| Formula | Method | Remark | Log10 of the rate constant in cm³ molecule⁻¹ s⁻¹ (100 °C, high-pressure limit) | Log10 of the rate constant in cm³ molecule⁻¹ s⁻¹ (200 °C, high-pressure limit) | Log10 of the rate constant in cm³ molecule⁻¹ s⁻¹ (300 °C, high-pressure limit) | Log10 of the rate constant in cm³ molecule⁻¹ s⁻¹ (400 °C, high-pressure limit) |
|---|---|---|---|---|---|---|
| gas-phase reaction between MoO₂Br₂ and HCl yielding the addition product MoO(OH)Br₂Cl | transition-state theory with Eckart tunneling on PBE0-D3(BJ)//ωB97X-D3(BJ) | not checked against measurements; part of the path wasn't followed, so the barrier may be higher; may be far slower at low pressure | -20.8 | -19.3 | -18.3 | -17.5 |
| reaction MoCl₅(g) + SiHCl₃(g) → Mo(SiCl₃)Cl₄(g) + HCl(g) | transition-state theory with Eckart tunneling on PW6B95-D3(BJ)//ωB97X-D3(BJ) | not checked against measurements | -29.6 | -26.7 | -24.7 | -23.3 |